1. BiPb2Sr (space group #123): DFT-PBEsol volume per atom 31 Å^3/atom